Simulation summary

| Crystal | Symmetry | System | Theory | Result |
|---|---|---|---|---|
| Au1 Na1 Te1 | Cmcm | lattice parameters set to CuAuTe values | optB88-vdW | density of states within about 0.2 eV of the Fermi level 0.273 states/eV per atom |
| Ga2 Ge2 O5 | P-3m1 | - | HSE06@PBE | computed band gap 1.46 eV |